Cl substituting for S (next to 1 Nb, 1 Ta and 1 W) in a sheet of TaNbW2S8 (1 in 24) was studied in GGA-PBE (remark: doubtful), where its electron work function equals 5.70 eV.